First-principles data

Formula; System; Theory; Remark; Result
Si(111) with chlorine termination; "reaction GeH4(g) + Cl* → GeH3* + HCl(g) (exchange with a surface group; the two bonds swap partners) at a surface Si atom, 1.15 nm² cell"; transition-state theory on RPBE//r2SCAN+rVV10; not checked against measurements; "log10 of the rate of crossing the barrier in s⁻¹ (from the gas at 1 Torr, per free site, 400 °C) -27.2; log10 of the rate of crossing the barrier in s⁻¹ (from the gas at 1 Torr, per free site, 600 °C) -20.2; log10 of the rate of crossing the barrier in s⁻¹ (from the gas at 1 Torr, per free site, 800 °C) -15.7; log10 of the rate of crossing the barrier in s⁻¹ (from the gas at 1 Torr, per free site, 1000 °C) -12.7"
NH2/NH-terminated β-Si3N4(0001) (6.0 and 6.0 nm⁻², respectively); etch step (*N)2(*NH)SiF + H2O(g) → (*N)(*NH)SiF(OH) + *NH (H2O breaking the Si-N back bond (to *N)), 1.50 nm² cell; transition-state theory on RPBE//r2SCAN+rVV10; "r2SCAN+rVV10 missed its lab check on barriers; a lower path may exist"; "log10 of the rate of crossing the barrier in s⁻¹ (from the gas at 1 Torr, per free site, 25 °C) -46.3; log10 of the rate of crossing the barrier in s⁻¹ (from the gas at 1 Torr, per free site, 250 °C) -25.7; log10 of the rate of crossing the barrier in s⁻¹ (from the gas at 1 Torr, per free site, 600 °C) -14.7"
(101) surface of α-cristobalite SiO2 with 4.9 F/nm²; ligand transfer F* + Ga(CH3)3 → CH3* + GaF(CH3)2, which hands CH3 to a top Si atom (originally bonded to 3 O and 1 F), 1.63 nm² cell; transition-state theory on ωB97M-V//r2SCAN+rVV10 with a CCSD(T) cluster correction; r2SCAN+rVV10 missed its lab check on barriers; "log10 of the rate of crossing the barrier in s⁻¹ (from the gas at 1 Torr, per free site, 150 °C) -10.9; log10 of the rate of crossing the barrier in s⁻¹ (from the gas at 1 Torr, per free site, 250 °C) -8.9; log10 of the rate of crossing the barrier in s⁻¹ (from the gas at 1 Torr, per free site, 350 °C) -7.5; log10 of the rate constant of crossing the barrier in s⁻¹ (from the adsorbed state, 150 °C) -3.1; log10 of the rate constant of crossing the barrier in s⁻¹ (from the adsorbed state, 250 °C) -0.4; log10 of the rate constant of crossing the barrier in s⁻¹ (from the adsorbed state, 350 °C) 1.4"
clean Al0.5Ga0.5As(110) surface; "reaction PH3(g) → PH2* + H* (dissociative adsorption; PH2 goes to the Ga atom and H to the As atom) at two bonded surface atoms (bare Ga and bare As), 1.36 nm² cell"; transition-state theory on HSE06-D3(BJ)//r2SCAN+rVV10; "r2SCAN+rVV10 missed its lab check on barriers; one random arrangement of the alloy"; "log10 of the rate of crossing the barrier in s⁻¹ (from the gas at 1 Torr, per free site, 400 °C) -1.2; log10 of the rate of crossing the barrier in s⁻¹ (from the gas at 1 Torr, per free site, 550 °C) -0.5; log10 of the rate of crossing the barrier in s⁻¹ (from the gas at 1 Torr, per free site, 700 °C) 0.0; log10 of the rate constant of crossing the barrier in s⁻¹ (from the adsorbed state, 400 °C) 2.2; log10 of the rate constant of crossing the barrier in s⁻¹ (from the adsorbed state, 550 °C) 4.1; log10 of the rate constant of crossing the barrier in s⁻¹ (from the adsorbed state, 700 °C) 5.4"
hydroxylated α-Al2O3(0001) surface (15.3 bridging OH nm⁻²); "reaction O-MoF5* + H2O → O-MoF4(OH)* + HF (co-reactant's ligand exchange; following O-H* + MoF6 → O-MoF5* + HF; the grafted Mo is bonded to one O of the surface), 1.37 nm² cell"; transition-state theory on r2SCAN+rVV10; "this method missed its lab check on barriers; the saddle may be that of another motion"; "log10 of the rate of crossing the barrier in s⁻¹ (from the gas at 1 Torr, per free site, 100 °C) -0.1; log10 of the rate of crossing the barrier in s⁻¹ (from the gas at 1 Torr, per free site, 200 °C) -0.2; log10 of the rate of crossing the barrier in s⁻¹ (from the gas at 1 Torr, per free site, 300 °C) -0.3; log10 of the rate of crossing the barrier in s⁻¹ (from the gas at 1 Torr, per free site, 400 °C) -0.3; log10 of the rate constant of crossing the barrier in s⁻¹ (from the adsorbed state, 100 °C) 1.6; log10 of the rate constant of crossing the barrier in s⁻¹ (from the adsorbed state, 200 °C) 3.3"
H-terminated 4H-SiC(000-1) with bilayer steps; "reaction SiH4(g) + H* → SiH3* + H2(g) (exchange with a surface group; the molecule's Si atom gives one of its own H atoms to the leaving group, and takes the surface's) at a surface Si atom at a step's edge, 2.62 nm² cell"; transition-state theory on RPBE//r2SCAN+rVV10; not checked against measurements; "log10 of the rate of crossing the barrier in s⁻¹ (from the gas at 1 Torr, per free site, 1100 °C) -3.1; log10 of the rate of crossing the barrier in s⁻¹ (from the gas at 1 Torr, per free site, 1350 °C) -1.6; log10 of the rate of crossing the barrier in s⁻¹ (from the gas at 1 Torr, per free site, 1600 °C) -0.6"
Cl-passivated Si(001)-(2×1); reaction GeH2(g) + Cl* → GeH2Cl* (insertion in a surface bond) at a surface Ge atom next to Ge, 2.36 nm² cell; transition-state theory on RPBE//r2SCAN+rVV10; "not checked against measurements; a barrierless path may exist"; "log10 of the rate of crossing the barrier in s⁻¹ (from the gas at 1 Torr, per free site, 400 °C) -1.1; log10 of the rate of crossing the barrier in s⁻¹ (from the gas at 1 Torr, per free site, 600 °C) -0.5; log10 of the rate of crossing the barrier in s⁻¹ (from the gas at 1 Torr, per free site, 800 °C) 0.0; log10 of the rate of crossing the barrier in s⁻¹ (from the gas at 1 Torr, per free site, 1000 °C) 0.3"
(2×4) mixed-dimer phase of the bare InP(001) surface; "reaction H2S(g) → SH* + H* (dissociative adsorption; SH goes to the In atom and H to the P atom) at the two atoms of one dimer (bare In and bare P), 2.77 nm² cell"; transition-state theory on HSE06-D3(BJ)//r2SCAN+rVV10; r2SCAN+rVV10 missed its lab check on barriers; "log10 of the rate of crossing the barrier in s⁻¹ (from the gas at 1 Torr, per free site, 400 °C) 4.2; log10 of the rate of crossing the barrier in s⁻¹ (from the gas at 1 Torr, per free site, 550 °C) 4.0; log10 of the rate of crossing the barrier in s⁻¹ (from the gas at 1 Torr, per free site, 700 °C) 3.8; log10 of the rate constant of crossing the barrier in s⁻¹ (from the adsorbed state, 400 °C) 9.4; log10 of the rate constant of crossing the barrier in s⁻¹ (from the adsorbed state, 550 °C) 9.8; log10 of the rate constant of crossing the barrier in s⁻¹ (from the adsorbed state, 700 °C) 10.0"
fluorinated w-ZnO(10-10) (11.9 F/nm²); ligand transfer F* + GaCl3 → Cl* + GaFCl2, which hands Cl to a top Zn atom (originally bonded to 4 F and 1 O), 1.34 nm² cell; transition-state theory on rev-vdW-DF2//r2SCAN+rVV10; "r2SCAN+rVV10 missed its lab check on barriers; a higher saddle may lie on the way; a lower path may exist; a surface atom is also pulled from its site; the barrier may be largely the molecule's release from another site; the products lie above the transition state; the surface is metastable, as it has a lower form"; "log10 of the rate of crossing the barrier in s⁻¹ (from the gas at 1 Torr, per free site, 150 °C) 3.0; log10 of the rate of crossing the barrier in s⁻¹ (from the gas at 1 Torr, per free site, 250 °C) 2.6; log10 of the rate of crossing the barrier in s⁻¹ (from the gas at 1 Torr, per free site, 350 °C) 2.4; log10 of the rate constant of crossing the barrier in s⁻¹ (from the adsorbed state, 150 °C) 6.9; log10 of the rate constant of crossing the barrier in s⁻¹ (from the adsorbed state, 250 °C) 8.1; log10 of the rate constant of crossing the barrier in s⁻¹ (from the adsorbed state, 350 °C) 9.0"
Ge(100)-(2×1), with one H on each dimer atom; etch step (*Ge)2(*GeH)GeH + HF(g) → (*Ge)2GeHF + *GeH2 (HF breaking the Ge-Ge dimer bond), 1.28 nm² cell; transition-state theory on r2SCAN+rVV10; this method missed its lab check on barriers; "log10 of the rate of crossing the barrier in s⁻¹ (from the gas at 1 Torr, per free site, 25 °C) -16.7; log10 of the rate of crossing the barrier in s⁻¹ (from the gas at 1 Torr, per free site, 250 °C) -8.0; log10 of the rate of crossing the barrier in s⁻¹ (from the gas at 1 Torr, per free site, 600 °C) -3.3; log10 of the rate constant of crossing the barrier in s⁻¹ (from the adsorbed state, 25 °C) -10.7; log10 of the rate constant of crossing the barrier in s⁻¹ (from the adsorbed state, 250 °C) -1.0"
amorphous InGaZnO4 with 6.9 OH per nm²; "reaction O-AlMeCl* + H2O → O-AlCl(OH)* + CH4 (co-reactant's ligand exchange; following O-H* + AlMe2Cl → O-AlMeCl* + CH4; the grafted Al is bonded to one O and one OH of the surface), 1.16 nm² cell"; transition-state theory on rev-vdW-DF2//r2SCAN+rVV10; "r2SCAN+rVV10 missed its lab check on barriers; a higher saddle may lie on the way; one patch of a glass that a learned potential made; other bonds change too; the barrier may be largely the molecule's release from another site"; "log10 of the rate of crossing the barrier in s⁻¹ (from the gas at 1 Torr, per free site, 100 °C) -3.4; log10 of the rate of crossing the barrier in s⁻¹ (from the gas at 1 Torr, per free site, 200 °C) -2.3; log10 of the rate of crossing the barrier in s⁻¹ (from the gas at 1 Torr, per free site, 300 °C) -1.5; log10 of the rate of crossing the barrier in s⁻¹ (from the gas at 1 Torr, per free site, 400 °C) -0.9; log10 of the rate constant of crossing the barrier in s⁻¹ (from the adsorbed state, 100 °C) -2.2; log10 of the rate constant of crossing the barrier in s⁻¹ (from the adsorbed state, 200 °C) 1.0"
clean (001) surface of germanium with 2×1 periodicity; "reaction PH3(g) → PH2* + H* (dissociative adsorption; PH2 goes to the Ge atom and H to the Sn atom) at neighbouring atoms of two dimers in one row (bare Ge and bare Sn), 2.56 nm² cell"; transition-state theory on rev-vdW-DF2//r2SCAN+rVV10; r2SCAN+rVV10 missed its lab check on barriers; "log10 of the rate of crossing the barrier in s⁻¹ (from the gas at 1 Torr, per free site, 300 °C) 1.8; log10 of the rate of crossing the barrier in s⁻¹ (from the gas at 1 Torr, per free site, 400 °C) 1.9; log10 of the rate of crossing the barrier in s⁻¹ (from the gas at 1 Torr, per free site, 500 °C) 1.9; log10 of the rate constant of crossing the barrier in s⁻¹ (from the adsorbed state, 300 °C) 5.8; log10 of the rate constant of crossing the barrier in s⁻¹ (from the adsorbed state, 400 °C) 6.8; log10 of the rate constant of crossing the barrier in s⁻¹ (from the adsorbed state, 500 °C) 7.5"